Computed values

compound & space group & case & method & remark & result \\
\hline
removal of NH2 from gaseous IrF2(NH2) to leave IrF2 & - & - & B2GP-PLYP-D3(BJ)//ωB97X-D3(BJ) & not checked against measurements & bond dissociation energy at 0 K 2.75 eV \\
[In(CN)(H2O)6]²⁺ dissolved in water & - & pentagonal bipyramidal, singlet, ligand bound by 1 C; ligand, in any protonation state: cyanide & ωB97M-V/SMD//B3LYP-D4 with 12 explicit outer waters & - & total intrinsic atomic orbital charge on the outer waters 0.71 e \\
gas-phase ligand exchange Ru(EtCp)2 + Al(CH3)3 → Ru(EtCp)(CH3) + Al(EtCp)(CH3)2 & - & - & ωB97X-D3(BJ) & - & transition-state entropy at 298 K and 1 bar (relative to the separated reactants, singlet path, step 1 of 2) -192.1 J/(mol K); zero-point contribution to the transition-state enthalpy (relative to the separated reactants, singlet path, step 1 of 2) 2.4 kJ/mol \\
gaseous HfI(NMe2)2 & - & name: bis(dimethylamido)iodohafnium & ωB97X-D3(BJ) & - & Hirshfeld charge on the Hf atom 0.48 e; Hirshfeld charge on the I atom -0.23 e; Hirshfeld charge on each dimethylamido ligand -0.12 e; Hirshfeld spin population on the Hf atom 0.93; Hirshfeld spin population on the I atom 0.03; Hirshfeld spin population on each dimethylamido ligand 0.02 \\
H-passivated Si(111) surface with one H per top-layer Si & - & ordered monolayer of the alkene C10H20 (Si-H* + R-CH=CH2 → Si-CH2CH2R*, R = octyl), 3.13 molecules per nm², 2 per cell & rev-vdW-DF2 & this kind of calculation missed its lab check; such tilts were far too large & mean tilt of the tails from the surface normal 56 degrees \\
an isolated pair of neutral Zn and Ag atoms & - & lowest electronic state found, the interaction energy over the bare nuclei's repulsion & scalar-relativistic r2SCAN & not checked against measurements & screening function (2.2 Å apart) -3.87e-05; screening function (2.4 Å apart) -7.43e-05 \\
the Ru vacancy on hcp Ru(10-10) & - & in a larger cell of 165 sites, ideal cut, lowest-energy termination & GGA-PBEsol & not checked against measurements & formation energy (against the bulk) 1.09 eV \\
wurtzite AlN & P63mc & interstitial Fe, neutral, 2 unpaired electrons, 1e20 defects/cm³ & r2SCAN + T-matrix and Boltzmann transport & this method missed its lab check; leaves out scattering by the defect's spin or reorientation & lattice thermal conductivity at 300 K (perpendicular to c) 142 W/(m K); lattice thermal conductivity at 300 K (along c) 140 W/(m K) \\